{"formula": "ZnF2(110)", "case": "ligand transfer F* + AlCl3 → Cl* + AlFCl2, which hands Cl to a top Zn atom (originally bonded to 5 F), 1.65 nm² cell", "xc": "HSE06-D3(BJ)//r2SCAN+rVV10", "remark": "not checked against measurements", "ΔE of the deepest bound state found vs. the separated reactants [eV]": -3.28, "ΔE_rxn from the most strongly bound state found to the separated products [eV]": 2.83}
{"formula": "α-AlF3(11-20)", "case": "ligand transfer F* + SiCl2(CH3)2 → Cl* + SiFCl(CH3)2, which hands Cl to a top Al atom (originally bonded to 5 F), 1.39 nm² cell", "xc": "rev-vdW-DF2//r2SCAN+rVV10", "remark": "not checked against measurements", "ΔE of the deepest bound state found vs. the separated reactants [eV]": -1.28, "ΔE_rxn from the most strongly bound state found to the separated products [eV]": 1.14}